r²SCAN gives H diffusion along the coherent interface of Rh(111) with Ru(0001) (matched at 1:1 surface cells, rotated by 0°, Ru strained by -0.6% and -0.6%) (remark: this method missed its lab check; an idealized interface) a relative stability of substitutional H (energy above the lowest-energy H state there) of 1.34 eV and an E(H_i) − E(most stable H state there) of 0.00 eV.
RPBE gives H diffusion along the coincidence interface of Mo(110) with Si-terminated 3C-SiC(111) (matched at 6:5 surface cells, rotated by 19.5°, SiC strained by 2.3% and 0.2%) (remark: the same calculation in r2SCAN missed its lab check; an idealized interface) a relative stability of substitutional H (energy above the lowest-energy H state there) of 0.85 eV and an E(H_i) − E(most stable H state there) of 0.00 eV.